1. Na2ZnV2O7 (P-421m), (100) surface, ending in NaO over VO: r2SCAN azimuthally averaged tensile surface stress 0.2 N/m
2. Hg3Te2Br2 (I213), (100) surface, ending in half a plane of Br over half a plane of Hg, half a plane of Br and Hg, from the bulk band edges: HSE06 E_vac − E_VBM 7.00 eV
3. CdxMg1−xSe (x = 0.636) (P63mc, hexagonal), random substitutional alloy: r²SCAN+rVV10 V/N 27.5 Å^3/atom
4. SrCu2Ge2 (I4/mmm, tetragonal), (001) surface plane, outermost layer Ge, subsurface 2 Cu: r2SCAN work function 4.67 eV
5. La6C2N (C2/m): r²SCAN+rVV10 calculated band gap 0.00 eV
6. KSnPS4 (P21/c, monoclinic), antimony-for-tin substitution (Sb_Sn): r²SCAN with HSE06 band edges E_ZPL (hole capture, initial charge 0) 1.63 eV, relaxation energy for hole capture in charge state 0 1.24 eV, average phonon energy for hole capture in charge state 0 14 meV, HR factor S, lower limit (h⁺ capture, charge state 0) 89.2, classical nonradiative hole-trapping barrier (defect charge 0 before capture) 0.03 eV
7. InGaGeF6 (P3m1, trigonal): r²SCAN+rVV10 calculated direct gap Eg^dir 3.62 eV
8. CaF2, cobalt diffusing interstitially, fluorite-type, q=+1, unpaired electrons: 2: r2SCAN (remark: this method missed its lab check) Em (3D) 1.79 eV
9. AgTaO(SeO3)2 (Cmcm, orthorhombic), (100) surface plane, outermost layer Se, subsurface O: r²SCAN+rVV10 E_surf 0.32 J m⁻²
10. Cu0.75Ag0.25CrSe2 (R3m), random alloy: r2SCAN mean abs. μ_spin in Cr spheres 2.94 μB, mean abs. μ_spin in Se spheres 0.08 μB
11. ordered Ga0.25Al0.75P (P-43m, cubic), cerium-for-gallium substitution (Ce_Ga): r²SCAN with HSE06 band edges N_unpaired (q = +1) 0.00, N_unpaired (q = 0) 1
12. CdxZn1−xGeAs2 (x = 0.5) (I-42d, tetragonal), random substitutional alloy: r²SCAN+rVV10 formation energy -0.17 eV/atom